Calculated properties

Within r2SCAN, Sr3MnN3 in P63/m (spins ferromagnetic) is found to have a cell volume per atom of 19.2 Å3/atom.
Within CHGNet 0.3.0 (machine-learned potential), LaMoN3 in P21/m (-2% biaxial strain in the (001) plane) is found to have a cell volume per atom of 17.0 Å3/atom.
tetragonal Ni₁₂AlSb₃ in P4/mmm was studied in r²SCAN+rVV10, where its cell volume per atom equals 12.0 Å3/atom.
Within r2SCAN, rhombohedral InB₄P₄Sb in R3m is found to have a cell volume per atom of 15.5 Å3/atom.